Q: What does DFT-LDA give for NpPSe [P4/nmm]?
A: The net magnetization is 1.1 μB/atom.

Task: estimate the DFT-LDA result for ordered MnSe0.2Te0.8 [I-4m2] (FM spin arrangement).
Answer: net magnetization 2.3 μB/atom

Q: What does BEEF-vdW give for W2CrTe4Se2 [P3m1] (FM spin arrangement)?
A: The net magnetization is 0.2 μB/atom.

Task: estimate the r2SCAN-L result for TiAlO3 [R-3].
Answer: net magnetization 0.2 μB/atom

Task: estimate the vdW-DF2 result for CaFeCoSiGe [P4mm].
Answer: net magnetization 0.2 μB/atom

Task: estimate the rev-vdW-DF2 result for MnFeS2 [P-4m2] (-1% biaxial strain in the (001) plane) (remark: not the ground state; doubtful: a reported test of magnetic order or of stability may not show what is said of it).
Answer: net magnetization 0.3 μB/atom

Task: estimate the DFT-LDA result for HgFe [P4/mmm] (remark: not the ground state).
Answer: net magnetization 0.0 μB/atom

Task: estimate the GGA-PBEsol result for ScNbMnFe [P42/mmc] (+4.5% isotropic strain within the (001) plane).
Answer: net magnetization 0.2 μB/atom

Task: estimate the GGA-PBEsol result for Co3P [I-4].
Answer: net magnetization 0.7 μB/atom

Q: What does HSE give for Yb2NiPdSb2 [P-4m2] (fixed Yb2PdPtSb2 cell)?
A: The net magnetization is 0.1 μB/atom.

Task: estimate the HSE03 result for Mn4CuTe8 [F-43m].
Answer: net magnetization 1.0 μB/atom

Task: estimate the PBEsol+U+SOC result for Rb2CuTlF6 [Fm-3m].
Answer: net magnetization 0.0 μB/atom

Task: estimate the GGA-PBEsol result for MoFe3 [Pm-3m].
Answer: net magnetization 0.4 μB/atom

Task: estimate the HSE result for PtCo2Pd [P3m1] (fixed FeCo2Pd cell).
Answer: net magnetization 1.2 μB/atom

Q: What does GGA-PBEsol give for YCo2Zn [Pmma]?
A: The net magnetization is 0.5 μB/atom.

Task: estimate the HSE result for Co4Pd5In [P4/mmm] (remark: doubtful: the cell isn't fully relaxed).
Answer: net magnetization 0.9 μB/atom